Computed values

With SCAN+rVV10, we obtain for Ta2SiGe3 (Amm2) (remark: doubtful: it includes the strain energy of another functional's geometry) a mixing energy relative to TaGe$_2$ and TaSi$_2$ in the I4/mmm structure of 10.83 meV/atom.